DFT results

[r²SCAN+rVV10] Ba2GaTe5Ti (Cmc21, #36): electron mass (along a) = 0.23 m_e, electron mass (along c) = 0.43 m_e, electron mass (along b) = 4.2 m_e